DFT results

Within transition-state theory on ωB97M-V//r2SCAN+rVV10, the etch step (*Si)2(*SiH)SiH + NH3(g) → (*Si)(*SiH)SiH(NH2) + *SiH (NH3 breaking the Si-Si back bond) on silicon (100)-(2×1) with a single hydrogen on each dimer atom (1.18 nm^2 surface supercell) (remark: r2SCAN+rVV10 missed its lab check on barriers; a higher saddle may lie on the way) is found to have a lg(r/s⁻¹) per free surface site at 25 °C, starting from the gas at a pressure of 1 Torr of -19.4, a lg(r/s⁻¹) per free surface site at 250 °C, starting from the gas at a pressure of 1 Torr of -10.1, a lg(r/s⁻¹) per free surface site at 600 °C, starting from the gas at a pressure of 1 Torr of -5.0, a log10 of the kinetic constant in s⁻¹ for the adsorbed molecule passing over the barrier at 25 °C of -14.4, a log10 of the kinetic constant in s⁻¹ for the adsorbed molecule passing over the barrier at 250 °C of -3.4 and a log10 of the kinetic constant in s⁻¹ for the adsorbed molecule passing over the barrier at 600 °C of 2.5.